Calculated properties

At the r2SCAN level, the (011) surface of SrLaMgSbO6 (space group Pc) shows an E_surf of 1.53 J/m2.

At the r2SCAN level, the (011) surface of CaInBr3 (space group Cmcm) shows an E_surf of 0.16 J/m2.

At the r2SCAN level, the (1 1 0) facet of AgCd2BS4 (space group Pmn21) shows an E_surf of 0.35 J/m2.

At the r2SCAN level, the (1 0 -1) facet of V13Re2 (space group P-1) shows an E_surf of 2.90 J/m2.

According to r2SCAN, the (1 5 1) facet of Mn2Co (space group Cmcm) has an E_surf of 2.31 J/m2.

At the r2SCAN level, the (0 1 1) facet of Sr2Au3As (space group Imm2) shows an E_surf of 0.59 J/m2.

At the r²SCAN+U level, the (100) surface of MnCr2O4 (space group Fd-3m) (remark: may be polar) shows an E_surf of 1.99 J/m2.

At the r2SCAN level, the (1 0 1) facet of low-temperature Mn4Al11 shows an E_surf of 1.47 J/m2.

According to r²SCAN+rVV10, the (1 2 3) facet of Ag2HgSnTe4 (space group I-4) has an E_surf of 0.42 J/m2.

At the r2SCAN level, the (01-18) facet of CdGaSbS (space group R3m) shows an E_surf of 0.48 J/m2.

At the r2SCAN level, the (1 1 2) facet of MnCoB2 (space group Pmc21) shows an E_surf of 2.18 J/m2.

According to r²SCAN+rVV10, the (0 1 1) facet of anticotunnite dirubidium sulfide has an E_surf of 0.32 J/m2.